DFT results

In2GaSb3 (Imm2) by r²SCAN (remark: doubtful: it includes the strain energy of another functional's geometry) -> ΔHf -0.22 eV/atom